Computed values

Compound  Symmetry  Functional  Result
trigonal Nb₃SI₄Br₃  No. 156  r²SCAN+rVV10 shifted to the HSE06 gap  ordinary refractive index at 589 nm 2.77; n (E ∥ c, λ = 589 nm) 2.89
tetragonal TaCsCl₂F₄  No. 132  r²SCAN shifted to the HSE06 gap  ordinary refractive index at 589 nm 1.61; n (E ∥ c, λ = 589 nm) 1.54
rhombohedral HgNa₂GeBr₆  No. 146  r²SCAN+rVV10 shifted to the HSE06 gap  ordinary refractive index at 589 nm 2.13; n (E ∥ c, λ = 589 nm) 1.94
monoclinic Au₂Na₃KSb₂  No. 6  r²SCAN+rVV10 shifted to the HSE06 gap  n (E ∥ b, λ = 589 nm) 2.92; RI at 589 nm (vibration direction 34° from a) 3.10; n at 589 nm along the indicatrix axis 47° from the crystallographic c axis 5.45
monoclinic ScNaKF₅  No. 15  r²SCAN shifted to the HSE06 gap  n (E ∥ c, λ = 589 nm) 1.38; n (E ∥ b, λ = 589 nm) 1.40; RI (589 nm, ⊥ bc plane) 1.41
tetragonal LiNaCs₂Te₂  No. 115  r²SCAN+rVV10 shifted to the HSE06 gap  ordinary refractive index at 589 nm 2.22; n (E ∥ c, λ = 589 nm) 2.21
orthorhombic NiNaRbAs₂  No. 63  r²SCAN shifted to the HSE06 gap  a-axis refractive index at 589 nm 3.90; n (E ∥ b, λ = 589 nm) 3.77; n (E ∥ c, λ = 589 nm) 4.85
Tl4Nd3TmS8  R-3m  r²SCAN+rVV10 shifted to the HSE06 gap  ordinary refractive index at 589 nm 2.76; n (E ∥ c, λ = 589 nm) 2.82